DFT results

compound & symmetry & system & method & ΔE$_{f}$ [eV per atom] & expt. \\
\hline
Ce7O12 & R-3 & - & DFT-r2SCAN & -3.75 & - \\
Rb$_{2}$Mg$_{2}$O$_{3}$ & No. 199 & - & DFT-HSE06 & -1.77 & - \\
PbI$_{2}$ & No. 12 & - & DFT-PBE & -0.60 & PbI2 (P-3m1): formation enthalpy = -175.48 kJ/mol, or -0.60624 eV/atom (298 K) \\
GaP$_{3}$O$_{9}$ & No. 9 & - & DFT-r2SCAN & -2.28 & - \\
Cr$_{4}$SiS$_{8}$ & No. 216 & - & DFT-PBE & -0.68 & - \\
BaNi2O2 & I41/amd & - & DFT-r2SCAN & -1.39 & - \\
RbAu(CN)2 & R-3m & - & DFT-r2SCAN & -0.12 & - \\
Bi$_{2}$SF$_{4}$ & No. 166 & - & r2SCAN+rVV10 & -2.08 & - \\
TlScO$_{2}$ & No. 166 & nonmagnetic calculation & r2SCAN+rVV10 & -2.61 & - \\
CaNi2PtO6 & C2 & - & DFT-r2SCAN & -1.41 & - \\
Cs$_{2}$Au$_{3}$TlAs$_{2}$ & No. 166 & - & r2SCAN+rVV10 & -0.33 & - \\
Sr$_{3}$NiInO$_{6}$ & No. 167 & - & DFT-r2SCAN & -2.36 & - \\
CsAsSO$_{6}$ & No. 11 & - & r2SCAN+rVV10 & -1.64 & - \\
Cs$_{2}$HfTe$_{3}$ & No. 63 & - & r2SCAN+rVV10 & -1.23 & - \\
CsTcCl$_{5}$ & No. 59 & - & r2SCAN+rVV10 & -1.43 & - \\
Be$_{2}$(BF$_{4}$)F$_{3}$ & No. 44 & - & DFT-r2SCAN & -3.28 & - \\
α-GeSe & No. 62 & - & r2SCAN+rVV10 & -0.21 & formation enthalpy = -50.3 kJ/mol (298.15 K, fluorine combustion calorimetry) \\
LaMoN$_{3}$ & No. 33 & - & DFT-r2SCAN & -1.09 & - \\
double perovskite barium iron molybdenum oxide & Fm-3m, No. 225 & - & r2SCAN+U & -2.55 & - \\
TlInS$_{2}$ & No. 119 & - & HSEsol & -0.58 & - \\
Ta2CoNi2 & I4/mmm & - & DFT-r2SCAN & -0.26 & - \\
Rb$_{2}$SrP$_{4}$O$_{12}$ & No. 82 & - & DFT-r2SCAN & -2.60 & - \\
Hf$_{2}$Ti$_{7}$C$_{6}$ & No. 148 & - & DFT-r2SCAN & -0.83 & - \\
FeRe$_{2}$O$_{8}$ & No. 4 & - & r2SCAN+U & -1.83 & - \\